Calculated properties

A neutral Cl vacancy (next to 3 Y) in a sheet of YZrCl2 (36-atom cell, from the pure elements) was studied in DFT (r2SCAN) (remark: doubtful: it includes the strain energy of another functional's geometry), where its energy of formation equals 3.73 eV.
Within MACE-MPA-0 (machine-learned potential), ordered Mg0.2Cd0.8Te (space group I-4m2, No. 119) is found to have an elastic stiffness c44 of 17.29 GPa.
ordered HfSn0.5Si0.5O4 (space group I-4m2, No. 119) was studied in MACE-MPA-0 (machine-learned potential), where its K0 equals 198 GPa.
Within hybrid DFT (HSE06), ordered InP0.5As0.5 (space group R3m, No. 160) is found to have a calculated VBM–CBM gap of 0.77 eV.
Within DFT-PBEsol, ordered GaP0.4As0.4Sb0.2 (space group I-4m2, No. 119) is found to have a volume per atom of 22.7 Å3/atom.
Within SevenNet-0+D3(BJ) (machine-learned potential), CdZnTe2 (space group Cm) is found to have a VRH shear modulus G of 11.12 GPa, an isotropic Young's modulus in the Voigt–Reuss–Hill (VRH) scheme of 30.76 GPa, a Voigt-Reuss-Hill Poisson ratio ν_VRH of 0.383, a longitudinal wave velocity of the polycrystalline aggregate of 3.191 km s⁻¹, a vt (polycrystal) of 1.390 km s⁻¹ and an elastic Debye temperature θD of 148.4 K.
Within DFT-PBE, a (0 1 0) slab of ordered Ta0.5Nb0.5As0.5P0.5 (space group Imm2, No. 44) (5.1 Å film) (remark: doubtful: it includes the strain energy of another functional's geometry) is found to have a surface formation energy of 2.53 J/m^2.
SnS2 (space group Fd-3m, No. 227) was studied in HSE06@PBE, where its calculated min. direct gap equals 2.152 eV. In experiments on SnS2 (CdI2 type (C6), P-3m1), the smallest direct gap is 2.88 eV (direct transition, optical absorption).
Within DFT-PBE, a (10-10) slab of hcp Cu (13.1 Å film) is found to have a WF of 4.66 eV. Experimentally, Cu (Fm-3m) has a work function of 4.65 eV (clean metal electrode).
HfZrTaN3 (space group I4mm, No. 107) was studied in MACE-MPA-0 (machine-learned potential), where its volume per atom equals 11.7 Å3/atom.
Mo substituting for Nb in Li2TaNbO6 (space group R-3) (1 in 4) was studied in DFT-PBE (remark: doubtful), where its total spin moment per cell equals 0.333 μB and its highest spin magnetic moment among all atomic sites equals 0.246 μB.
Within DFT-PBE, the neutral Ge vacancy (next to 4 Ge) in SnGe4C (space group P3m1, No. 156) (24-atom cell, from the pure elements) is found to have an energy of formation of 0.20 eV.
Within hybrid DFT (HSE06), a neutral Si vacancy (site 2 of 4) in PbSi4C5 (space group R3m) (30-atom cell) (remark: doubtful: the moment doesn't fit the electron count, so bands are partly filled on this k-mesh) is found to have a calculated E_gap (HOMO-LUMO) of 0.000 eV, a total spin moment per cell of 1.5 μB and a highest spin magnetic moment among all atomic sites of 0.385 μB.
Within RPBE, a sheet of YCI is found to have a WF of 4.32 eV.
defect chalcopyrite ZnGa2S4 (space group I-4, No. 82) was studied in DFT-PBEsol, where its calculated largest gap near EF equals 2.324 eV and its calculated E_gap (HOMO-LUMO) equals 2.324 eV.
Within SevenNet-l3i5 (machine-learned potential), ordered Sn0.5Ge0.5HfO4 (space group P2, No. 3) is found to have a formation enthalpy of -2.54 eV/atom.
Within DFT (r2SCAN), a (1 0 1) slab of L10 NiFe (16.5 Å film) is found to have an electronic DOS in a window of about ±0.2 eV centered on the Fermi energy of 0.686 states/eV per atom, a spin polarisation in the vicinity of the Fermi level of -57.08 % and a highest spin magnetic moment among all atomic sites of 3.124 μB.
Within hybrid DFT (HSE06), cuprite (Cu2O) is found to have a calculated largest gap near EF of 2.101 eV and a calculated E_gap (HOMO-LUMO) of 2.101 eV. In the lab, Cu2O (Pn-3m) shows a band gap of 2.1 eV (298 K).
Within hybrid DFT (HSE06), LiAg2Br3 (space group Cmmm, No. 65) is found to have a calculated min. direct gap of 4.224 eV.
LaBi2Pb (space group P4/mmm) was studied in DFT (r2SCAN), where its calculated VBM–CBM gap equals 0.00 eV.
A (1 0 0) slab of Mn2HgS3 (space group Imm2, No. 44) (8.1 Å film) was studied in DFT-PBE, where its avg. NN distance rNN equals 2.393 Å, its film thickness measured between the outermost atomic centers equals 6.548 Å and its smallest interatomic separation equals 2.340 Å.
Within DFT (LDA), a (11-20) slab of YNaOS (space group P3m1, No. 156) (6.4 Å film) is found to have an ionization potential (IP) of 4.93 eV.
A sheet of SbAsN2 was studied in DFT-PBE, where its alloy formation energy referenced to the corresponding AsN and SbN sheets equals -2.069 meV/atom.
Within SevenNet-l3i5 (machine-learned potential), InAlO3 (space group Cm, No. 8) is found to have a maximum zone-centre vibrational frequency of the computational cell of 696.6 1/cm.